compound & space group & system & functional & remark & result \\
\hline
Hf5TiC6 & P4/mmm & - & PBEsol & - & density of electronic states g(E) within roughly 0.4 eV on either side of the Fermi level 0.151 states/eV per atom \\
tetragonal AgLiO$_4$S & I$\bar{4}$ & (100) surface plane, 10.1 Å thick film & WC & doubtful: it includes the strain energy of another functional's geometry & surface energy γ 0.39 J m⁻² \\
orthorhombic Nb$_2$Pd$_5$Ru & Pbam & neutral antisite Pd on the Ru sublattice, supercell of 32 atoms & PBEsol & - & density of electronic states g(E) within roughly 0.4 eV on either side of the Fermi level 0.854 states/eV per atom \\
AcOCl & P4/nmm & neutral Cl vacancy, 24-atom cell, from the pure elements & r²SCAN & - & formation energy E$_f$ 4.80 eV \\
rhombohedral Cd$_5$SSe$_3$Te & R3m & - & HSE06 & - & computed smallest valence-to-conduction band gap at the same k-point 0.795 eV \\
HfTi3P2 & I4mm & (100) surface, 3.6 Å film & r²SCAN & - & computed E$_g$ 0.00 eV \\
tetragonal PtRh$_8$ & I4/mmm & (100) surface plane, 8.1 Å thick film & PBEsol & - & computed E$_g$ 0.00 eV \\
LiBaP & P63/mmc & (11-20) surface, 6.7 Å film & WC & - & computed smallest valence-to-conduction band gap at the same k-point 0.262 eV \\
tetragonal In$_4$SnTe$_5$ & I4/mmm & (100) surface plane, 4.4 Å thick film & optB88-vdW & doubtful: it includes the strain energy of another functional's geometry & surface energy γ 0.26 J m⁻² \\
monoclinic BK$_3$P$_2$ & C2/c & (110) surface plane, 6.2 Å thick film & r²SCAN & - & surface energy γ 0.27 J m⁻² \\
monoclinic La$_2$LiMoO$_6$ & P2$_1$/c & neutral La vacancy, supercell of 40 atoms & HSE06 & - & computed largest spacing between adjacent energy levels near the Fermi level 2.265 eV; computed E$_{gap}$ (HOMO-LUMO) 1.629 eV; total magnetization of the cell 1 μ_B; maximum local spin moment 0.526 μ_B \\
monoclinic CdHg$_2$Te$_5$Zn$_2$ & C2 & (100) surface plane, 15.0 Å thick film & AM05 & - & EA 4.24 eV \\